Q: What does DFT (PBEsol) give for anatase-phase TiO₂ in which 1 Al and 1 V replace Ti atoms in a cell of 16 formula units (lowest arrangement found, stress-free, space group P1, the ideal anatase cell's axes a ≤ b) (remark: not checked against measurements; includes local shifts around the defects)?
A: The mean Ti polar displacement ⟨ua⟩ is 0.007 Å, the average polar displacement of Ti along b is 0.003 Å and the mean polar displacement Δ_Ti along c is 0.007 Å.

Task: estimate the DFT (r2SCAN) result for Feᵢ in HfO₂ (P4₂/nmc) (remark: a lower state may be missing).
Answer: Fe local moment for q = +6 (PAW sphere) 1.78 Bohr magnetons, Fe local moment for q = +4 (PAW sphere) 1.73 Bohr magnetons, Fe local moment for q = +3 (PAW sphere) 0.94 Bohr magnetons, Fe local moment for q = +1 (PAW sphere) 2.87 Bohr magnetons and Fe local moment for q = 0 (PAW sphere) 2.14 Bohr magnetons

Q: What does r2SCAN+rVV10 give for a top Hf atom (originally bonded to 6 F) carrying 1 PEt3 on HfF₄ (100) (1.52 nm² cell)?
A: The Bader net atomic charge (NAC) of Hf is 2.81 e, the sum of the Bader charges of the ligands is 0.29 e, the outward displacement of the Hf atom is 0.08 Å, the shortest Hf–surface bond length is 2.06 Å and the number of remaining Hf–surface bonds is 5.

Task: estimate the r2SCAN-D4//ωB97X-D3(BJ) result for dissociative ionization of gaseous ZrH₃(SH) by electron impact to give ZrH₃ + SH⁺ + 2 e⁻ (remark: not checked against measurements).
Answer: thermochemical onset at 0 K 14.38 eV